Computed values

According to DFT (PBEsol), MoRh (P4/mmm) has a lowest Γ-point phonon frequency excluding acoustic modes (imaginary reported as negative) of 152.1 cm-1, a phonon-limited basal-plane resistivity at room temperature of 6.327 μΩ cm, a phonon resistivity ρph parallel to c at room temperature of 6.164 μΩ cm, an electron-phonon coupling strength λ of 0.338 and an electronic mean free path ℓ at room temperature of 13.56 nm.

At the MACE-MPA-0+D3(BJ) (machine-learned potential) level, Ba3ZnN2O (P4/mmm) shows a volume per atom of 21.9 Å^3/atom.

According to SevenNet-l3i5 (machine-learned potential), Rb₅CsC₂O₆F₂ (Pm, no. 6) has a ΔHf of -1.97 eV atom⁻¹.

According to DFT-LDA, CuTa (P4/nmm, no. 129) has a volume per atom of 14.5 Å^3/atom.